Calculated properties

When an O atom (bonded to 2 In, 1 Ga and 1 Zn; 3.60 Å from the defect) at interstitial H (charge +1; as a hydroxyl; nearest metals Zn at 2.3 Å, In at 2.5 Å, Zn at 2.6 Å, Ga at 2.6 Å and Zn at 2.8 Å) in InGaZnO4 in the amorphous phase is calculated with HSE06 on r2SCAN geometries (remark: such values missed their lab check; a learned potential made the glass; the sign means little, as η is near 1), the ¹⁷O C_Q is 2.79 MHz.